DFT results

Crystal; Space group; Case; Theory; Average distance from each atom to its closest neighbor [Å]; Mean Au-site bond distance (CN = 8) [Å]
Ag3Au3Sn2; No. 166; same cell size and shape as Ag3Cu3Sn2; PBE; 2.791; 2.801